rev-vdW-DF2 gives Nb2CuAl (Pmmm) an average DOS within approximately ±0.2 eV of the Fermi level of 0.665 states/eV per atom and an average v_F of 3.830 10⁵ m/s.